When the (001) surface of zirconium iron silicide Zr3Fe2Si3 in Cmcm, orthorhombic (top layer ZrSi, then Zr) is calculated with r2SCAN meta-GGA, the work function is 3.64 eV. We ran r2SCAN meta-GGA on the (110) surface of NdMgSn intermetallic in I4/mmm, tetragonal (top layer a half layer of Mg, then NdSn) and found that its tensile surface stress averaged over directions is 0.6 N/m. When S on P's site in IrPTe in Pbca (in the growth that favours it most) is calculated with r2SCAN with HSE06 band edges, the formation energy with Fermi level at valence band top (charge +1) is 0.07 eV, the formation energy with Fermi level at valence band top (charge 0) is 1.35 eV and the formation energy with Fermi level at valence band top (charge -1) is 2.93 eV. We ran HSE06 hybrid DFT on a pair made of a substitutional gallium dopant and a substitutional phosphorus dopant in diamond-cubic germanium in Fd-3m, cubic and found that its binding energy (positive if they attract) (Fermi level at the valence band's top) is 0.57 eV, its binding energy (positive if they attract) (Fermi level at mid-gap) is 0.57 eV, its binding energy (positive if they attract) (Fermi level at the conduction band's bottom) is 0.57 eV and its binding energy (positive if they attract) (between neutral defects) is 1.31 eV. We ran r2SCAN+U on the (103) surface of K2Mn(SO4)2·2H2O in P-1, triclinic (top layer O4H, then OH, from the bulk band edges) and found that its electron affinity is 1.28 eV. When the (0001) surface of anti-CdI2-type Ti2O in P-3m1 (ending in half a plane of O over Ti) is calculated with r2SCAN meta-GGA, the outer atoms move out from slab middle (O) is -0.29 Å. When a random substitutional alloy of LuxSc1−xVO4 (x = 0.75) in I4_1/amd, tetragonal is calculated with r2SCAN meta-GGA, the mixing energy is 2.8 meV/atom, the interaction parameter is 0.091 eV per shared site, the density is 5.70 g/cm³ and the volume above Vegard's law is 0.1 %. We ran r2SCAN with HSE06 band edges on interstitial Ca in CaSi2O5 in P-1 (in the growth that favours it most) (remark: further charges may be stable) and found that its formation energy with Fermi level at valence band top (charge +2) is -1.39 eV, its formation energy with Fermi level at valence band top (charge +1) is 3.42 eV and its formation energy with Fermi level at valence band top (charge 0) is 8.57 eV. When the (101) surface of Zr5Si2Te in I4/mcm, tetragonal (top layer Zr, then Te and, on the other side, top layer Si, then Zr) is calculated with r2SCAN meta-GGA, the mean surface energy is 1.95 J/m² and the mean tensile surface stress averaged over directions is 1.6 N/m. We ran r2SCAN with HSE06 band edges on nitrogen at the oxygen position in weberite-type Y3TaO7 in C222_1, orthorhombic (4b site (0, 0.43, 0.25), under growth conditions most favorable to the defect) and found that its formation energy with Fermi level at valence band top (charge +3) is -0.78 eV, its formation energy with Fermi level at valence band top (charge +2) is -0.18 eV, its formation energy with Fermi level at valence band top (charge 0) is 2.27 eV and its formation energy with Fermi level at valence band top (charge -1) is 3.26 eV. We ran HSE06 hybrid DFT on the (10-12) surface of silver scandium selenide AgScSe2 in P-3m1, trigonal (top layer Se, then AgSc, from the bulk band edges) and found that its ionization potential is 5.73 eV. When a random alloy of W0.872Sn0.128S2 in R3m is calculated with r2SCAN+rVV10 (remark: The semilocal gap was 0.05 eV narrower at other k-points than at the end members' valleys, so the gap is too wide by about that), the mixing energy is 95.1 meV/atom, the interaction parameter is 2.554 eV per shared site, the density is 7.06 g/cm³ and the volume above Vegard's law is 0.6 %. We ran r2SCAN+U on the (10-2) surface of strontium gallium tungsten oxide Sr2GaWO6 in P2_1/c, monoclinic (top layer a half layer of Ga, then O) and found that its moment within spheres of topmost atoms (W) is 0.00 μB. When a selenium-on-zinc antisite defect in zinc beryllium selenide ZnBe2Se3 in Cc, monoclinic is calculated with r2SCAN with HSE06 band edges, the zero phonon line (hole capture at charge -1) is 2.05 eV, the relaxation energy (hole capture at charge -1) is 1.03 eV, the mean phonon energy (hole capture at charge -1) is 20 meV, the lower bound on the Huang Rhys factor (hole capture at charge -1) is 50.3, the classical barrier to nonradiative capture (hole capture at charge -1) is 0.25 eV and the emission peak if radiative (hole capture at charge -1) is 1.02 eV. We ran r2SCAN meta-GGA on a random substitutional alloy of ZnxPb1−xS (x = 0.933) in F-43m, cubic (remark: The cell didn't keep the structure that is given, since its atoms moved up to 1.1 Å from their sites, so its values are those of a distorted form) and found that its mixing energy is 27.8 meV/atom, its interaction parameter is 0.893 eV per shared site, its density is 4.37 g/cm³ and its volume above Vegard's law is -0.8 %. When the (0001) surface of NiO2 (nickel dioxide) in R-3m, rhombohedral (top layer O, then Ni, from the bulk band edges) is calculated with HSE06 hybrid DFT, the ionization potential is 9.46 eV.